Computed values

| formula | space group | method | highest magnetic moment on any atom [μ_B] | J_s [T] | E(lowest non-FM order) − E(FM) [meV per magnetic atom] |
|---|---|---|---|---|---|
| K2MnTe2 | Ibam, No. 72 | r2SCAN+rVV10 | 4.28 | 0.00 | -132 |